Computed values

Q: What does HSE06 give for an Al(Si)-P(Si) pair in 3C-CSi (most stable configuration of each charge state) (remark: not checked against measurements)?
A: The relaxation volume ΔV_rel of the 0 charge state is 0.9 Å3, the (dE_f/dε_∥)_min over orientations, (001) biaxial strain, tension positive, q = 0 is -25 meV/%, the largest (most positive or least negative) strain derivative of the formation energy among defect orientations, (001) biaxial tension, q = 0 is -12 meV/%, the dE_f/dε for uniaxial stress ∥ [110] (ε > 0 in tension, q = 0, min. over orientations) is -16 meV/% and the highest slope of formation energy vs. tensile strain among defect orientations, uniaxial stress along [110], charge 0 is -7 meV/%.

Task: estimate the DD-r²SCAN result for a Si(Hf)-Ti(Hf) pair in m-HfO2 (most stable configuration of each charge state) (remark: not checked against measurements).
Answer: V_rel (q = -1, E_F = VBM) 1.0 Å3 and relaxation volume for q = -1, E_F at the CBM -0.3 Å3

Task: estimate the HSE06 result for a Ge(Al)-Hf(Al) pair in sapphire (Al2O3) (most stable configuration of each charge state) (remark: not checked against measurements).
Answer: V_rel (q = -2, E_F = VBM) 28.6 Å3, relaxation volume for q = -2, E_F at the CBM 12.2 Å3, strain derivative of the defect formation energy, dE_f/dε, for biaxial tension in the (001) plane, q = -2, E_F at the VBM -1147 meV/% and formation energy strain slope, uniaxial tension ∥ [100], q = -2, E_F − E_VBM = 0 -402 meV/%

Q: What does HSE06 give for a Cu(Ga)-Sn(Ga) pair in zinc-blende AsGa (most stable configuration of each charge state)?
A: The relaxation volume ΔV_rel of the 0 charge state is 6.1 Å3, the (dE_f/dε_∥)_min over orientations, (001) biaxial strain, tension positive, q = 0 is -67 meV/%, the largest (most positive or least negative) strain derivative of the formation energy among defect orientations, (001) biaxial tension, q = 0 is -2 meV/%, the dE_f/dε for uniaxial stress ∥ [110] (ε > 0 in tension, q = 0, min. over orientations) is -40 meV/% and the highest slope of formation energy vs. tensile strain among defect orientations, uniaxial stress along [110], charge 0 is 27 meV/%.